crystal; space group; case; method; remark; result
InAlSb2; Cm; -; PBEsol+SOC; doubtful; average Fermi velocity 8.301 10⁵ m/s
Ge3SSeTe; Cm; +1.6% uniaxial strain along [001]; DFT-PBE; -; "strain energy 0.514 meV per atom; uniaxial normal stress (compression negative) 0.429 GPa"
PtCo3Si4; Amm2; +1.5% biaxial strain parallel to (010); DFT-PBE; -; "DOS within ~0.2 eV of EF 0.467 states/eV per atom; electron spin polarization in an energy window around EF -27.71 %; maximum atom-resolved spin moment 0.575 μB"
TaVO4; Cmmm; AFM, alternating (001) planes; DFT-PBE; -; "maximum atom-resolved spin moment 1.665 μB; relative energy vs. FM start 123.5 meV per V atom"
AlTaO4; P-4m2; -; DFT-PBE; doubtful; electron band mass 0.83 mₑ
Ga2NP; Amm2; -; rVV10; -; DOS within ~0.4 eV of EF 0.133 states/eV per atom
Sc3In2GaN6; C2/m; -; DFT (LDA); -; directional harmonic mean hole mass ⟨1/mh*⟩⁻¹ 0.592 mₑ
HfNb2TiC4; R3m; -; LDA (VWN); -; DOS within ~0.2 eV of EF 0.314 states/eV per atom